Computed values

Formula  System  Theory  Remark  Internuclear distance of the silicon-hydrogen bond [angstrom]  min. Si-Cl bond distance [angstrom]  Largest bonded Si–Cl distance [angstrom]  Vertical distance above the highest heavy atom of the adsorbate-free surface [angstrom]
adsorbate-free Mo (110) facet  Si atom (bonded to H and 3 Cl) of intact adsorbed SiHCl3, coverage 0.89 per nm²  r2SCAN+rVV10  at best metastable, as a reacted form is lower  1.47  2.04  2.05  3.5